Computed values

r2SCAN+rVV10 gives the etch step *IrBr2 + *Br → IrBr3(g) (the Ir is an adatom, and takes Br from the terrace) on Ir(111) with a terrace Br coverage of 1.0 nm⁻² (1.02 nm² slab cell) (remark: not checked against measurements) a reaction energy with the product kept adsorbed in its lowest-energy geometry found of 0.15 eV. rev-vdW-DF2 predicts that the reaction Ru(C6H6)(tmm)* → Ru(cyclo[CCHCHCHCHCH])(tmm)* + H* on Ru(0001) (tmm: trimethylenemethane) (remark: this method puts whole depositions too far uphill) has a ΔrE for separately adsorbed species of -3.18 eV.